First-principles data

Within r²SCAN+rVV10, the band of the symmetric C-H stretch of CH2 bonded to C and N (2 modes per cell) at the reacting site before the step O-H* + O-SiH2(NEt2)* → (O)2SiH2* + HNEt2 (earlier: SiH2(NEt2)2 binds at O-H and loses NEt2 as HNEt2) on amorphous InGaZnO4 with 6.9 OH per nm² (1.2 nm² cell) (remark: such values missed their lab check in r2SCAN+rVV10; one small patch, and a learned potential made the glass) is found to have a harmonic wavenumber (intensity-weighted mean) of 2987 cm-1, an anharmonic wavenumber (Morse estimate) of 2857 cm-1 and a harmonic wavenumber with D in place of H of 2177 cm-1.
Within PBEsol, the band of the antisymmetric deformation of CH3 bonded to C (2 modes per cell) at the reacting site after the step O-H* + SiMe3(OEt) → O-SiMe2(OEt)* + CH4 on α-cristobalite SiO2(101) slab bearing 4.9 single silanols (≡Si-OH) per square nanometer of surface (slab model with a cell area of 1.6 nm²) (remark: such values missed their lab check in r2SCAN+rVV10; the product may have lower forms) is found to have a harmonic wavenumber (intensity-weighted mean) of 1413 cm-1.
The N_P-O_P associate in zincblende gallium phosphide (charge +1, Cs symmetry, local vibrational mode: the 2nd highest of 6) was studied in r2SCAN, where its harmonic wavenumber equals 464 cm-1, its harmonic wavenumber (64-site cell, one k-point) equals 468 cm-1 and its harmonic wavenumber (¹⁵N in place of ¹⁴N at the defect's N) equals 451 cm-1.
The band of the antisymmetric N-H stretch of weakly hydrogen-bonded NH2 bonded to Si (2 modes per cell) at the reacting site after the step N-MoF5* + NH3 → N-MoF4(NH2)* + HF (earlier: MoF6 binds at N-H and loses F as HF; one surface proton had also moved) on β-Si3N4(0001) with 6.0 NH2 and 6.0 NH per nm² (1.5 nm² cell) was studied in PBEsol (remark: such values missed their lab check in r2SCAN+rVV10; the product may have lower forms), where its harmonic wavenumber (intensity-weighted mean) equals 3512 cm-1.
P on Ge's site next to interstitial O in zinc-blende SiGe (space group F-43m) (an ordered alloy, charge +1, Cs symmetry, local vibrational mode: the highest of 7, mainly a stretch of Si-O) was studied in HSE06 at r²SCAN's lattice, where its harmonic wavenumber (64-site cell, one k-point) equals 1054 cm-1.
The band of the Mo-Cl stretch of Cl bonded to Mo (one mode per cell) at the reacting site before the step MoO2Cl* → MoO2* + Cl* (earlier: MoO2Cl2 dissociates at its bond to Cl) on Rh(111) (clean) (slab model with a cell area of 1.0 nm²) was studied in rev-vdW-DF2 (remark: such values missed their lab check in r2SCAN+rVV10), where its harmonic wavenumber equals 403 cm-1.
The band of the rock of CH3 bonded to Si (mixed with the antisymmetric Si-C stretch of CH3 bonded to Si; the 3rd highest in wavenumber of 3 such; 2 modes per cell) at the reacting site after the step SiMe3(NMe2) → SiMe3* + NMe2* on bare Ge(100), with buckled dimers (p(2×2)) (1.3 nm² cell) was studied in PBEsol (remark: the product may have lower forms), where its harmonic wavenumber (intensity-weighted mean) equals 658 cm-1.
Within r2SCAN, the H_i-H_i associate in 3C-silicon carbide (space group F-43m) (3C polytype, charge 0, Cs symmetry, local vibrational mode: the 3rd highest of 5, a bend or wag of H across its bond to Si) is found to have a harmonic wavenumber of 1401 cm-1 and a harmonic wavenumber (D in place of H at both of the defect's H) of 1041 cm-1.
Within PBEsol at r²SCAN's lattice, the Ti_Hf-N_i associate in monoclinic hafnium oxide (space group P21/c) (charge +2, C1 symmetry, local vibrational mode: the 2nd highest of 2, an asymmetric O-N-O stretch) (remark: its lab check passed, but had no case like this) is found to have a harmonic wavenumber of 942 cm-1.
A gain peak (mostly the antisymmetric stretch of H bonded to Ge and Si) in the infrared difference spectrum (after less before, reacting groups only, field normal to the surface, 20 cm-1 line width) of the step Ge2H6(g) → Ge2H5* + H* (at the two atoms of one dimer (bare Ge and bare Ge)) on clean (2 × 1) Si(001) surface (slab model with a cell area of 2.4 nm²) was studied in r²SCAN+rVV10 (remark: the product may have lower forms), where its harmonic wavenumber equals 1694 cm-1.
The band of the symmetric Mo-C stretch of C bonded to three Mo, O and Ru (mixed with the skeletal bend at C bonded to three Mo, O and Ru; symmetric Ru-C stretch of C bonded to three Mo, O and Ru; the higher in wavenumber of 2 such; one mode per cell) at the reacting site after the step Ru(dmbd)(CO)3 → Ru(dmbd)(CO)2* + CO* (dmbd = 2,3-dimethylbutadiene) on Mo(110) (clean) (slab model with a cell area of 1.1 nm²) was studied in rev-vdW-DF2 (remark: such values missed their lab check in r2SCAN+rVV10; the product may have lower forms), where its harmonic wavenumber equals 601 cm-1.
Within rev-vdW-DF2, the band of the symmetric Ru-O stretch of O bonded to three Ru (4 modes per cell) on Ru(0001) covered by a quarter monolayer of hcp-hollow O in a (2×2) structure (slab model with a cell area of 1.0 nm²) (remark: such values missed their lab check in r2SCAN+rVV10) is found to have a harmonic wavenumber (intensity-weighted mean) of 522 cm-1.